First-principles data

Task: estimate the TASK result for SrNa2SiTe4 in I-42m, no. 121.
Answer: computed direct band gap 2.174 eV

Q: What does vdW-DF-cx give for Cd6MgTe7 in R3m, no. 160?
A: The computed direct band gap is 0.835 eV.

Task: estimate the HSE result for Cd4S2SeTe in R3m, no. 160.
Answer: computed direct band gap 0.755 eV and harmonic mean of the directional hole effective masses 0.312 m_0

Task: estimate the HISS result for RhGaS in Pmn21 (+2% uniaxial strain along [010]).
Answer: computed direct band gap 1.175 eV, strain energy per atom 4.148 meV/atom and applied uniaxial stress (σ > 0 for tension) 4.208 GPa